Formula; Space group; System; Functional; Remark; Result; measured
beta-lead(II) oxide; No. 57; (100) slab; r²SCAN+rVV10; -; "electron affinity (semilocal DFT) 2.55 eV; IE (semilocal DFT) 4.98 eV"; -
Pr3SbSe3; C2; -; r²SCAN+rVV10; -; "shear elastic modulus 39 GPa; Young's modulus (Y) 97 GPa"; -
Na6O(SO4)2; Fm-3m; -; r²SCAN+rVV10; -; enthalpy of formation -1.91 eV atom⁻¹; -
Hf2IrPdSnAs; No. 160; (10-11) slab; r2SCAN meta-GGA; may be polar; surface energy σ 1.79 J/m^2; -
Rb2BaW2O8 (rubidium barium tungsten oxide); No. 166; -; r2SCAN meta-GGA; -; "calculated density 5.59 g/cm3; cohesive energy per atom 5.85 eV atom⁻¹"; -
Ir-Pd-Pt-Cu compound IrPd12Pt12Cu7; No. 221; (111) slab; r2SCAN meta-GGA; -; "H2O adsorption energy (r2SCAN) -0.76 eV; NH3 adsorption energy (r2SCAN) -1.59 eV; E_ads(H2O) − E_ads(NH3) (r2SCAN) 0.83 eV"; -
Zr3O; R-3; -; r2SCAN meta-GGA; -; computed electronic band gap 0.00 eV; -
CaAg3Zn2V2O12; No. 201; (111) slab; r2SCAN meta-GGA; -; surface energy σ 0.92 J/m^2; -
Li12Nb4O15(O2); No. 8; -; r2SCAN meta-GGA; -; "self-trapped hole (STH) binding energy 1.32 eV; depth of the in-gap state of the self-trapped hole 2.78 eV"; -
Sr6Mn2TiGe3O18; P4mm; -; r2SCAN meta-GGA; -; enthalpy of formation -2.67 eV atom⁻¹; -
YCu4In; F-43m; no spin; r2SCAN meta-GGA; -; bulk elastic modulus 116 GPa; -
Mg-Pt compound MgPt2; No. 164; (0001) slab; r²SCAN+rVV10; -; surface energy σ 1.21 J/m^2; -
PrPtSn; P-62m; (10-10) surface; r2SCAN meta-GGA; -; work function φ 2.93 eV; -
Hf2TiGeO8; No. 82; -; r²SCAN+rVV10; -; "calculated density 8.08 g/cm3; formation energy ΔEcp relative to the most competing phases -2 meV atom⁻¹; cohesive energy per atom 7.03 eV atom⁻¹"; -
LiInN (lithium indium nitride); No. 187; -; r2SCAN meta-GGA; -; enthalpy of formation -0.30 eV atom⁻¹; -
BeAl2C2 (beryllium aluminum carbide); No. 122; (111) slab; DFT (PBEsol); may be polar; surface energy σ 2.30 J/m^2; -
Na2CuAs (sodium copper arsenide); No. 63; -; DD-r²SCANH with spin-orbit coupling; -; computed electronic band gap 1.39 eV; -
PbCdBr4 (lead cadmium bromide); No. 13; -; HSE06 hybrid DFT; -; computed min. direct gap 3.70 eV; -
WO3; P6/m; -; r²SCAN+U; -; computed min. direct gap 2.93 eV; WO3 (P21/c): smallest direct gap 3.5 eV (direct optical gap, photoelectrochemical)
ZnTiN2 (zinc titanium nitride); No. 26; -; HSE06 hybrid DFT; -; computed min. direct gap 2.77 eV; -
Pd15CuBeBi7; P1; -; r2SCAN meta-GGA; -; enthalpy of formation -0.22 eV atom⁻¹; -
CaNiSi2 (calcium nickel silicide); No. 63; -; r2SCAN meta-GGA; -; "calculated density 3.86 g/cm3; cohesive energy per atom 4.63 eV atom⁻¹; N(EF) 0.392 per eV per atom"; -
Sr2ZrMoO6 (strontium zirconium molybdenum oxide); No. 14; -; r2SCAN meta-GGA; -; bulk elastic modulus 168 GPa; -
LiPb3SiSe4I3; No. 173; -; HSE06 hybrid DFT; -; computed electronic band gap 3.10 eV; -
W23Sn3Bi3; P4mm; -; r²SCAN+rVV10; -; magnetization M 0.00 μ_B/atom; -
CoMoN2 (cobalt molybdenum nitride); No. 194; -; r2SCAN meta-GGA; -; bulk elastic modulus 277 GPa; -
Ti2Nb2Al4Si2C9; No. 164; dilute limit of Cu doping; r2SCAN meta-GGA; -; "ΔH_sol(Cu) 1.56 eV; enthalpy of solution of Cu at saturation 1.79 eV; lattice volume change per dissolved copper atom 2.5 Å³; heat of solution at saturation minus that from the element 0.23 eV"; -
Cu2RuBr5 (copper ruthenium bromide); No. 8; -; revTPSS; -; "calculated density 5.35 g/cm3; N(EF) 0.68 per eV per atom"; -
BiAlS3 (bismuth aluminum sulfide); No. 11; (001) slab; r²SCAN+rVV10; -; ionization potential (IP) 6.54 eV; -
La5Ti2O12 (lanthanum titanium oxide); No. 12; -; r2SCAN meta-GGA; the magnetic order is undecided; "maximum local moment m_max 0.11 Bohr magnetons; Js 0.04 T; spin polarization ratio at the Fermi energy (absolute value) 92 %; ferromagnetic stabilization energy relative to the lowest competing magnetic order 3 meV per magnetic atom"; -
Cu5Si (pentacopper silicide); No. 189; (10-10) slab; r2SCAN meta-GGA; -; surface energy σ 1.51 J/m^2; -
CuHg2BS4; No. 82; -; DD-RSH-CAM with spin-orbit coupling; -; computed Eg^dir − Eg (DD-RSH-CAM) 0.00 eV; -